Compound  System  Method  Remark  Result
amorphous SiO2 with 4.1×10¹⁴ OH/cm²  reaction O-H* + HfCl4 → O-HfCl3* + HCl, at a gas pressure of 10 Pa, in a 1.45 nm² simulation cell  transition-state theory on rev-vdW-DF2//r2SCAN+rVV10  this method missed its lab check on sticking probabilities; one patch of a glass that a learned potential made; the slab has a lower form  log10 of the site-normalised net rate (s⁻¹) at 150 °C, parallel reactions not considered 4.1; log10 of the site-normalised net rate (s⁻¹) at 250 °C, parallel reactions not considered 3.7; log10 of the site-normalised net rate (s⁻¹) at 350 °C, parallel reactions not considered 3.1; log10 of the site-normalised net rate (s⁻¹) at 450 °C, parallel reactions not considered 2.6
amorphous HfO2 with 6.7×10¹⁴ OH/cm²  reaction O-[C6H11]* + HfCl4 → O-HfCl3* + [C6H11]Cl at a full inhibitor layer of 3-hexyne (bound by hexyne + H* → C6H11*; 2.5 per nm²), at a gas pressure of 10 Pa, in a 1.19 nm² simulation cell  transition-state theory on r2SCAN+rVV10  not checked against measurements; from a constrained structure, not a true saddle; one patch of a glass that a learned potential made; the separated products may be too high; with estimated vibrations  log10 of the site-normalised net rate (s⁻¹) at 150 °C, parallel reactions not considered -12.0; log10 of the site-normalised net rate (s⁻¹) at 250 °C, parallel reactions not considered -7.2; log10 of the site-normalised net rate (s⁻¹) at 350 °C, parallel reactions not considered -5.0
pristine Ru(0001)  reaction MoO2Cl2 → MoOCl2* + O* at a full inhibitor layer of 3-hexyne (bound by hexyne → C6H9* + ½ H2; 3.2 per nm²), at a gas pressure of 10 Pa, in a 1.57 nm² simulation cell  transition-state theory on r2SCAN+rVV10  not checked against measurements; from a constrained structure, not a true saddle; the inhibitors move aside, over an unknown barrier; the product can fall back, so it assumes a further step that takes 1 s; the top may be a constrained point on the way into the layer; with estimated vibrations  log10 of the site-normalised net rate (s⁻¹) at 250 °C, parallel reactions not considered -5.4; log10 of the site-normalised net rate (s⁻¹) at 400 °C, parallel reactions not considered -7.2; log10 of the site-normalised net rate (s⁻¹) at 550 °C, parallel reactions not considered -8.3
pristine W(110)  reaction C2F3O* → CF3* + CO* at a full inhibitor layer of CF3COOH (bound by CF3COOH → C2OF3* + O* + ½ H2; 3.4 per nm²), 1.48 nm² supercell  transition-state theory on rev-vdW-DF2//r2SCAN+rVV10  r2SCAN+rVV10 missed its lab check on layers' densities and losses; faster ways of decomposing weren't searched; the product can fall back, so it assumes a further step that takes 1 s; the products may lie far above their lowest places  log10 of the site-normalised net rate (s⁻¹) at 150 °C, parallel reactions not considered -13.7; log10 of the site-normalised net rate (s⁻¹) at 250 °C, parallel reactions not considered -11.1; log10 of the site-normalised net rate (s⁻¹) at 350 °C, parallel reactions not considered -9.3; log10 of the site-normalised net rate (s⁻¹) at 450 °C, parallel reactions not considered -8.0
hydroxylated monoclinic ZrO2(-111) facet bearing 4.5 bridging OH groups per square nanometer  reaction [C2H3O2]* + Hf(NMe2)4 → NMe2* + [C2H3O2]Hf(NMe2)3* (Hf(NMe2)4 = tetrakis(dimethylamido)hafnium) at a full inhibitor layer of acetic acid (bound by AcOH + OH* → C2H3O2* + H2O; 4.5 per nm²), less one molecule per cell,, at a gas pressure of 10 Pa, in a 1.33 nm² simulation cell  transition-state theory on optB88-vdW//r2SCAN+rVV10  not checked against measurements; an unconfirmed saddle; in the adsorbed product the ligand only bridges to the surface; the product can fall back, so it assumes a further step that takes 1 s; with estimated vibrations  log10 of the site-normalised net rate (s⁻¹) at 150 °C, parallel reactions not considered -14.0; log10 of the site-normalised net rate (s⁻¹) at 250 °C, parallel reactions not considered -15.4; log10 of the site-normalised net rate (s⁻¹) at 350 °C, parallel reactions not considered -16.4
pristine Mo(110)  reaction [C4H7O]* + Ru(EtCp)2 → EtCp* + [C4H7O]Ru(EtCp)* (Ru(EtCp)2 = bis(ethylcyclopentadienyl)ruthenium) at a full inhibitor layer of butanal (bound by butanal → C4H7O* + ½ H2; 5.9 per nm²), at a gas pressure of 10 Pa, in a 1.54 nm² simulation cell  transition-state theory on rev-vdW-DF2//r2SCAN+rVV10  not checked against measurements; from a constrained structure, not a true saddle; the final products' energy is unknown; with estimated vibrations  log10 of the site-normalised net rate (s⁻¹) at 150 °C, parallel reactions not considered -96.6; log10 of the site-normalised net rate (s⁻¹) at 250 °C, parallel reactions not considered -78.4; log10 of the site-normalised net rate (s⁻¹) at 350 °C, parallel reactions not considered -66.0
bare TiN(100) slab  reaction SiMe2(NMe2)2 → C6H17N2Si* + H* (by C-H scission, with the H going to the surface's N; SiMe2(NMe2)2 = bis(dimethylamino)dimethylsilane), at a gas pressure of 10 Pa, in a 1.16 nm² simulation cell  transition-state theory on r2SCAN+rVV10  this method missed its lab check on sticking probabilities; the product can fall back, so it assumes a further step that takes 1 s; with estimated vibrations  log10 of the site-normalised net rate (s⁻¹) at 150 °C, parallel reactions not considered -13.0; log10 of the site-normalised net rate (s⁻¹) at 250 °C, parallel reactions not considered -13.4; log10 of the site-normalised net rate (s⁻¹) at 350 °C, parallel reactions not considered -13.8; log10 of the site-normalised net rate (s⁻¹) at 450 °C, parallel reactions not considered -14.0
a-Si3N4 surface bearing 4.3 NH2 groups and 4.3 NH groups per nm²  reaction N-H* + MoO2Cl2 → N-MoO2Cl* + HCl at a full inhibitor layer of 2,2,6,6-tetramethyl-3,5-heptanedione (enol) (bound by Hthd + NH2* → C11H19O2* + NH3; 1.7 per nm²), at a gas pressure of 10 Pa, in a 1.16 nm² simulation cell  transition-state theory on HSE06-D3(BJ)//r2SCAN+rVV10  not checked against measurements; from a constrained structure, not a true saddle; its edge-sharing tetrahedra may be unusually reactive; one patch of a glass that a learned potential made; the slab has a lower form; with estimated vibrations  log10 of the site-normalised net rate (s⁻¹) at 250 °C, parallel reactions not considered -11.8; log10 of the site-normalised net rate (s⁻¹) at 400 °C, parallel reactions not considered -9.2; log10 of the site-normalised net rate (s⁻¹) at 550 °C, parallel reactions not considered -7.5
amorphous Al2O3 with 7.2×10¹⁴ OH/cm²  reaction OH* + ethanedithiol → C2H5S2* + H2O (ethanedithiol = 1,2-ethanedithiol), at a gas pressure of 10 Pa, in a 1.11 nm² simulation cell  transition-state theory on HSE06-D3(BJ)//r2SCAN+rVV10  r2SCAN+rVV10 missed its lab check on sticking probabilities; one patch of a glass that a learned potential made; the slab has a lower form  log10 of the site-normalised net rate (s⁻¹) at 150 °C, parallel reactions not considered 3.6; log10 of the site-normalised net rate (s⁻¹) at 250 °C, parallel reactions not considered 2.4; log10 of the site-normalised net rate (s⁻¹) at 350 °C, parallel reactions not considered 1.7; log10 of the site-normalised net rate (s⁻¹) at 450 °C, parallel reactions not considered 1.1
bare Co(0001)  reaction [C2H3O2]* + Hf(NMe2)4 → NMe2* + [C2H3O2]Hf(NMe2)3* (Hf(NMe2)4 = tetrakis(dimethylamido)hafnium) at a full inhibitor layer of acetic acid (bound by AcOH → C2H3O2* + ½ H2; 6.8 per nm²), 1.47 nm² cell, gas at 10 Pa  transition-state theory on rev-vdW-DF2//r2SCAN+rVV10  not checked against measurements; from a constrained structure, not a true saddle; the final products' energy is unknown; with estimated vibrations  log10 of the site-normalised net rate (s⁻¹) at 150 °C, parallel reactions not considered -39.0; log10 of the site-normalised net rate (s⁻¹) at 250 °C, parallel reactions not considered -32.6; log10 of the site-normalised net rate (s⁻¹) at 350 °C, parallel reactions not considered -28.2
OH-covered Cu2O(100) (5.6 bridging OH per nm²), a model for native Cu oxide  reaction HfCl4 → HfCl3* + Cl* at a full inhibitor layer of butylphosphonic acid (bound by BuPO3H2 + OH* → PC4H10O3* + H2O; 5.6 per nm²), at a gas pressure of 10 Pa, in a 1.43 nm² simulation cell  transition-state theory on r2SCAN+rVV10  not checked against measurements; a surface atom is drawn up, over an unknown barrier; from a constrained structure, not a true saddle; the final products' energy is unknown; with estimated vibrations  log10 of the site-normalised net rate (s⁻¹) at 150 °C, parallel reactions not considered -67.3; log10 of the site-normalised net rate (s⁻¹) at 250 °C, parallel reactions not considered -54.5; log10 of the site-normalised net rate (s⁻¹) at 350 °C, parallel reactions not considered -45.8
pristine Cu(111)  reaction TaCl5 → TaCl4* + Cl* at a full inhibitor layer of aniline (bound by aniline → C6H6N* + ½ H2; 5.4 per nm²), at a gas pressure of 10 Pa, in a 1.48 nm² simulation cell  transition-state theory on optB88-vdW//r2SCAN+rVV10  not checked against measurements; a surface atom is drawn up, over an unknown barrier; from a constrained structure, not a true saddle; its electronic state is in doubt; the final products' energy is unknown; with estimated vibrations  log10 of the site-normalised net rate (s⁻¹) at 250 °C, parallel reactions not considered -19.1; log10 of the site-normalised net rate (s⁻¹) at 400 °C, parallel reactions not considered -14.9; log10 of the site-normalised net rate (s⁻¹) at 550 °C, parallel reactions not considered -12.2